Crystal; Symmetry; Case; Functional; Remark; Result
orthorhombic Hf1 N1 Ti1; Cmmm; +3% biaxial strain in the (001) plane; PBEsol; -; "density of states N(E) averaged over approximately EF ± 0.2 eV 0.468 states/eV per atom; E_strained − E_unstrained 31.98 meV/atom; half-trace of the in-plane stress tensor (compression negative) 12.10 GPa"
SnZrTaSe6; -; sheet; SCAN; -; density of states N(E) averaged over approximately EF ± 0.2 eV 0.245 states/eV per atom
1T-rhodium ditelluride; P-3m1; -; PW91; -; "density of states N(E) averaged over approximately EF ± 0.2 eV 0.532 states/eV per atom; mean carrier speed at the Fermi energy 6.488 10⁵ m/s"
hexagonal Ba1 Pt1 Sb1; P-6m2; -; LAK; -; density of states N(E) averaged over approximately EF ± 0.2 eV 0.614 states/eV per atom
trigonal Bi2 Pb3; P-3m1; -; PBEsol; doubtful; density of states N(E) averaged over approximately EF ± 0.2 eV 0.378 states/eV per atom
tetragonal In1 Na1 O1; P4/mmm; -1% biaxial strain in the (001) plane; PBEsol; -; "density of states N(E) averaged over approximately EF ± 0.2 eV 0.215 states/eV per atom; mean carrier speed at the Fermi energy 6.076 10⁵ m/s; E_strained − E_unstrained 1.077 meV/atom; half-trace of the in-plane stress tensor (compression negative) -1.016 GPa"
Zr2NiCo3; R-3m; -; PBE; -; "density of states N(E) averaged over approximately EF ± 0.2 eV 1.240 states/eV per atom; near-EF spin polarization -26.62 %; maximum atom-resolved spin moment 0.444 μB"
PtSSe; P63mc; at 1 GPa; r2SCAN+rVV10; -; density of states N(E) averaged over approximately EF ± 0.2 eV 0.563 states/eV per atom
rhombohedral bismuth; R-3m; -; PBEsol; doubtful; density of states N(E) averaged over approximately EF ± 0.2 eV 0.081 states/eV per atom
trigonal Au2 O4 Pt1 Sn1; P-3m1; -; PW91; -; density of states N(E) averaged over approximately EF ± 0.2 eV 0.328 states/eV per atom
hexagonal C2 W1; P6422; -; PBE; -; density of states N(E) averaged over approximately EF ± 0.2 eV 0.323 states/eV per atom
orthorhombic copper disulfide (CuS2); Pnnm; -; LDA; -; density of states N(E) averaged over approximately EF ± 0.2 eV 0.414 states/eV per atom
tetragonal Al3 Co1 Cu1; I4mm; +2% biaxial strain in the (001) plane, other dimensions held; PBEsol; -; "density of states N(E) averaged over approximately EF ± 0.2 eV 0.395 states/eV per atom; E_strained − E_unstrained 9.303 meV/atom; half-trace of the in-plane stress tensor (compression negative) 5.572 GPa"
BaSrRuSnO6; I-4; -; PBEsol; -; "density of states N(E) averaged over approximately EF ± 0.2 eV 0.438 states/eV per atom; near-EF spin polarization -98.11 %; maximum atom-resolved spin moment 1.372 μB"
hexagonal Ag3 Cu3 Ni2; P-6m2; -; PBEsol; -; density of states N(E) averaged over approximately EF ± 0.2 eV 0.516 states/eV per atom
NbS2; -; sheet; GFN1-xTB (tight binding); -; density of states N(E) averaged over approximately EF ± 0.2 eV 1.475 states/eV per atom